| Formula | Symmetry | Case | Theory | Result |
|---|---|---|---|---|
| Hf5Ge3N | P63/mcm | neutral Hf vacancy (17-fold site), 36-atom cell | r2SCAN | DOS within ~0.4 eV of EF 0.410 states/eV per atom |
| Fe5Co | P4/mmm | neutral Fe_Co center, 24-atom supercell | PBEsol | DOS within ~0.4 eV of EF 0.862 states/eV per atom; spin polarization P close to the Fermi level 19.68 %; cell spin magnetic moment 53.12 μB; highest spin magnetic moment among all atomic sites 2.441 μB |